| Compound | Space group | System | Theory | Remark | Result |
|---|---|---|---|---|---|
| β-trisilicon tetranitride | P63/m, no. 176 | interstitial hydrogen neighboring a phosphorus-for-silicon substitution, net magnetization 1 μB (q = -1), 0 μB (q = -2) | HISS | it has rearranged away from the named sites; one charge is never the lowest (negative U); such values missed their lab check | vertical PL energy, conduction band electron captured by the defect at q = -1 0.64 eV; vertical photoionization energy for electron emission from charge state -2 3.30 eV; photon energy of vertical emission on hole capture at charge -2, if radiative 3.33 eV; vertical optical transition energy for hole ionization at q = -1 5.98 eV |
| pair of bare Ru(0001) and, as its reference, amorphous SiO2 with 4.1 OH/nm² | - | initial uptake of dicarbonyl(cyclopentadienyl)(ethyl)ruthenium after the inhibitor acetylacetone (enol) (100 Pa; a layer with a one-molecule gap in each cell wherever it stays), precursor pressure at the surface 10 Pa | transition-state theory on r²SCAN+rVV10 (no better than guessing on published processes) | this method missed its lab check on sticking probabilities; first steps on ideal surfaces, not a film's selectivity; one patch of a glass that a learned potential made; the slab has a lower form; this approach missed its lab check on selectivity; uptake on Ru(0001) may be too high; uptake on SiO2 is rough | log10 of the ratio of the uptake rate on Ru(0001) to that on SiO2 at 150 °C 6.3; log10 of the ratio of the uptake rate on Ru(0001) to that on SiO2 at 250 °C 6.1; log10 of the ratio of the uptake rate on Ru(0001) to that on SiO2 at 350 °C 5.9 |
| OH-terminated SiO2(101) (α-cristobalite, single silanols, 4.9 OH nm⁻²) | - | etch step (*O)2ZrF2 + HF(g) + H2O(g) → (*O)ZrF3···*OH + H2O(g) (HF adding across the Zr-O back bond, with H2O as the proton's relay; once the site has reacted with 1 HF; Zr in place of the reacting Si atom; the site also has a dative bond to *OH), computational cell spanning 1.63 nm² in the surface plane | r²SCAN+rVV10 | so low a frequency is only rough | ν_imag(TS) (lower bound) 41 1/cm |
| gas-phase reaction BHI2 → BI2 + H | - | - | PBE0-D3(BJ) | not checked against measurements | molar enthalpy of reaction at 298 K 406.2 kJ mol⁻¹; reaction entropy at 298 K and 1 bar 117 J/(mol K) |
| gaseous TiCpH2 | - | name: (cyclopentadienyl)dihydridotitanium | binary-encounter-Bethe (BEB) theory on Hartree-Fock orbitals with an ωB97M-V threshold | not checked against measurements; Hartree-Fock's electronic state may differ from DFT's | total ionization cross section at an incident electron energy of 8 eV 0.166 Å²; total ionization cross section at an incident electron energy of 10 eV 0.982 Å²; total ionization cross section at an incident electron energy of 12 eV 2.21 Å²; total ionization cross section at an incident electron energy of 15 eV 4.07 Å²; total ionization cross section at an incident electron energy of 20 eV 7.35 Å²; total ionization cross section at an incident electron energy of 30 eV 11.9 Å² |
| hydroxylated monoclinic ZrO2(-111), with 4.5 bridging OH per nm², carrying the product of O-H* + RuCp2 → O-Ru(C5H5)* + CpH | - | reaction Ru(C5H5)* + H2 → RuH* + CpH, 1.33 nm² cell | HSE06-D3(BJ)//r²SCAN+rVV10 | not checked against measurements; the precursor's own reaction is doubtful | energy of the adsorbed products relative to the separated reactants 0.26 eV; overall reaction energy, separated reactants to separated products 3.30 eV; by-product desorption energy 3.04 eV |
| bare Mo(110) | - | reaction C4H9S* + H2O → BuSH + OH* at a full inhibitor layer of butanethiol (bound by BuSH → C4H9S* + ½ H2; 5.9 per nm²), 1.54 nm² cell | rev-vdW-DF2//r²SCAN+rVV10 | r2SCAN+rVV10 missed its lab check on layers' densities and losses; a higher saddle may lie on the way | ETS relative to the separated reactants 0.53 eV; largest barrier from a minimum on the path itself 0.35 eV |
| pristine tungsten (110) substrate | - | surface W atom (bonded to 10 W, and to C and Pt of the adsorbate; 0.1 Å above the adsorbate-free surface's top heavy atom) beside reacted Pt(MeCp)Me3 (split into C8H13Pt (on W) and CH3 (on W)), at a coverage of 0.88/nm² | r²SCAN+rVV10 | other products may be lower | smallest bond length d(W–W) 2.72 angstrom; d_max(W–W) 3.35 angstrom; r(W_surf–C_ads) 2.53 angstrom; r(W_surf–Pt_ads) 2.65 angstrom |
| an adlayer of CH3 on Si-terminated NiSi2(111) | - | 1.15 nm² cell | RPBE//rev-vdW-DF2 | not checked against measurements | mean adsorption energy (per adsorbate, negative for favorable adsorption) at a surface density of 0.9 nm⁻² -2.29 eV; mean adsorption energy (per adsorbate, negative for favorable adsorption) at a surface density of 3.5 nm⁻² -2.19 eV; mean adsorption energy (per adsorbate, negative for favorable adsorption) at a surface density of 5.2 nm⁻² -2.13 eV; mean adsorption energy (per adsorbate, negative for favorable adsorption) at a surface density of 7.8 nm⁻² -2.03 eV |
| clean CoSi2(111) surface with Si–Co–Si trilayer termination | - | Hf atom (bonded to 4 N, and to 3 Co of the surface) of intact adsorbed Hf(NMe2)4, at a coverage of 0.91/nm² | RPBE ΔSCF on r²SCAN+rVV10 geometries | its lab check passed, but had no case like this; its calibration, in a metal, may not carry over; less sure for a transition metal in a compound | BE(Hf 4f7/2) relative to the Fermi edge with single-line experimental calibration 15.69 eV |
| O vacancy near the amorphous HfO2/amorphous In3GaZn2O8 interface | - | a-HfO2 side, 3.4 Å from interface 1, site with 3 Hf nearest neighbors | DFT-r2SCAN | one site in one model; shallow levels aren't counted; the defect moves or rebonds away from this site; a lower structure may be missing | equilibrium charge state over the entire bandgap of amorphous In3GaZn2O8 2 e |
| platinum dialuminide (PtAl2) | Fm-3m, no. 225 | at stoichiometry | PBEsol + transition-state theory with r²SCAN vibrations | the same calculation in r2SCAN missed its lab check on diffusion in compounds; a lower path may exist | Arrhenius activation energy of the mass-transport diffusion coefficient of complete formula units (not a tracer coefficient) at 300 °C 2.87 eV; log10 of the mass-transport (not tracer) diffusion coefficient of whole formula units in cm²/s at 100 °C -39.9; log10 of the mass-transport (not tracer) diffusion coefficient of whole formula units in cm²/s at 300 °C -26.4; log10 of the mass-transport (not tracer) diffusion coefficient of whole formula units in cm²/s at 400 °C -22.7 |
| aqueous cleavage of the Si-N bond of Si(NH2)3-NHSiH3 (a cluster model of silicon nitride) by acetic acid | - | associative attack at 1 molar etchant, with 3 more water molecules included explicitly | r²SCAN-D4/SMD//B3LYP-D4 | this method missed its lab check; the change with temperature is unreliable; probably overstates the barrier, as another protonated group would leave first; ωB97M-V's Si-N barriers are far below those from measured etch rates | log10 of the per-bond transition state theory rate in s⁻¹ at 80 °C in 1 M etchant -0.5 |
| amorphous InGaZnO4 | - | O atom (bonded to 2 Ga and 2 Zn; 3.80 Å from the defect) at an O vacancy (charge 0; the missing O was bonded to 1 In, 2 Ga and 1 Zn; nearest metals Ga at 1.5 Å, Ga at 1.7 Å, Zn at 2.2 Å, In at 2.4 Å and Ga at 3.5 Å) | DFT-r2SCAN | not checked against measurements; a learned potential made the glass; with the core hole its sign may differ | initial-state O 1s core-level binding energy shift relative to the O average in the defect-free film 0.69 eV; O 1s binding energy shift in the initial-state approximation, relative to the same atom without the defect 0.12 eV |
| 2H-WSe2:As (P63/mmc, [As] = 3.2×10²⁰ cm⁻³, 1% of Se sites) | - | layered bulk crystal, periodic neutral dopants, pristine r2SCAN+rVV10 cell, no SOC | r²SCAN on r²SCAN+rVV10 geometries | not checked against measurements | free-hole-to-acceptor ratio p/NA 1 |
| isolated Mo adatom on Al(110) | - | - | transition-state theory on r²SCAN+rVV10 | this method missed its lab check on barriers; the adatom is metastable, as it's lower once it enters or rearranges the surface; the prefactor is assumed, and may be tenfold off | surface-diffusion hop rate per path, lowest-barrier direction, 25 °C 2.6e+10 s⁻¹; surface-diffusion hop rate per path, lowest-barrier direction, 100 °C 7.4e+10 s⁻¹ |